formula, symmetry, theory, lowest ω_opt(Γ) (< 0 if imaginary) [cm^-1]
lithium bismuth selenide (LiBiSe3), R-3c, GGA-PBEsol, -94.06